Simulation summary

Calculations on AB-type thermal ALD of Rh on the Rh(111) substrate with Rh(acac)(cod) (A) and B2H6 (B) (doses: 10 Pa for 2 s then 100 Pa for 10 s, with 5 s purges, acac: acetylacetonate, cod: 1,5-cyclooctadiene) with a mean-field microkinetic model on rev-vdW-DF2 (worse than guessing on published processes) (remark: this model missed its lab check; the model has no sink for the precursor's carbon, so any that stays limits growth; saturation is unsure, as dense layers rebuild the surface; no growth of Rh, with solid B favoured; that may be false, as this functional puts deposition too far uphill) yield a net Rh GPC at 200 °C of 0.00 atoms/nm², a net Rh GPC at 300 °C of 0.00 atoms/nm² and a net Rh GPC at 400 °C of 0.00 atoms/nm².